DFT results

vacancy on the Ga site near the interface of SiO₂ and GaN (11̄00), GaN side of interface 2, depth 4.3 Å, 4 N first neighbours | HISS (remark: one site in one model; a metastable level in HSE06; the defect moves or rebonds away from this site; not converged with the cell's size; the same calculation in HSE06 missed its lab check) | (+3/+2) charge transition level above the VBM of GaN 1.57 eV | (+2/+1) charge transition level above the VBM of GaN 1.32 eV
a Ga vacancy with added 2 H near the interface of Al2SiO5 on GaN(0001), 3.5 Å into the GaN from interface 1, the Ga face, (0001), of GaN against Al2SiO5 | DFT (r2SCAN) (remark: one site in one model; a metastable level in HSE06; includes a wider rearrangement of the stack; an unsure charge correction; a broken-symmetry spin state; the same calculation in HSE06 missed its lab check) | (+2/+1) charge transition level above the VBM of GaN 0.74 eV
N vacancy with added O near the interface of Si₃N₄ on the polar faces of GaN, 1.4 Å inside GaN from interface 1, Si₃N₄/GaN on the (0001) Ga face | HISS (remark: one site in one model; one charge is only metastable; the same calculation in HSE06 missed its lab check) | (+1/-1) charge transition level above the VBM of GaN 4.22 eV
vacant N site near the boundary between HfO₂ and GaN(0001), GaN side of interface 1, the Ga-face (0001) of GaN facing HfO₂, 1.5 Å in, 4 Ga neighbours | HISS (remark: one site in one model; the defect moves or rebonds away from this site; includes a wider rearrangement of the stack; not converged with the cell's size; the same calculation in HSE06 missed its lab check) | (+3/+1) charge transition level above the VBM of GaN 1.97 eV
N vacancy with added F near the Al₂O₃/GaN(0001) interface, 1.5 Å inside GaN from interface 1, Al₂O₃/GaN on the (0001) Ga face | HISS (remark: one site in one model; a metastable level in HSE06; its depth differs with its charge; the same calculation in HSE06 missed its lab check) | (+1/0) charge transition level above the VBM of GaN 2.25 eV
Ga vacancy point defect near the junction of GaN(0001) and Al₀.₅Ga₀.₅N lattice-coherent with it in the plane, 6.2 Å into GaN from interface 1, Ga-face GaN (0001) / Al₀.₅Ga₀.₅N, 4-fold N coordination | hybrid DFT (HSE06) (remark: one site in one model; a metastable level; the defect moves or rebonds away from this site; this method missed its lab check) | (+3/+2) charge transition level above the VBM of GaN 0.92 eV | E_C − E_t (+3/+2, GaN) 2.29 eV | (+3/+2) charge transition level above the VBM of Al₀.₅Ga₀.₅N 1.39 eV | E_C − E_t (+3/+2, Al₀.₅Ga₀.₅N) 2.76 eV
a Ga vacancy near the interface of pseudomorphic Al0.25Ga0.75N on GaN(0001), 6.1 Å into the Al0.25Ga0.75N from interface 2, the N face, (000-1), of GaN against Al0.25Ga0.75N, at a site bonded to 4 N | TASK (remark: one site in one model; the same calculation in HSE06 missed its lab check) | (0/-1) charge transition level above the VBM of GaN 0.79 eV | (-1/-2) charge transition level above the VBM of GaN 1.16 eV | (-2/-3) charge transition level above the VBM of GaN 1.58 eV